Calculated properties

| Crystal | Space group | Method | Result |
|---|---|---|---|
| Ce3CoAlS7 | P6_3 | r²SCAN | site moments (Ce) 0.89 μB; site moments (Co) 2.21 μB |
| KTlPuCl6 | P-31c | r2SCAN+rVV10 | site moments (Pu) 3.87 μB |
| SrOs2F11 | I4/mcm | r²SCAN | site moments (Os) 1.15 μB |
| Mn6CoRu | Cmmm | r²SCAN | site moments (Co) 1.66 μB; site moments (Ru) 0.34 μB |
| RbCoCrTe3 | P21/m | r2SCAN+rVV10 | site moments (Co) -2.15 μB; site moments (Cr) 3.09 μB |
| Co2VSe4 | C2/m | r²SCAN | site moments (Co) 0.75 μB; site moments (V) 1.89 μB |
| FeCo2 | Cmmm | r²SCAN | site moments (Fe) 2.95 μB |
| KNiFe2Br8 | P1 | r2SCAN+U+rVV10 | site moments (Ni) -1.60 μB |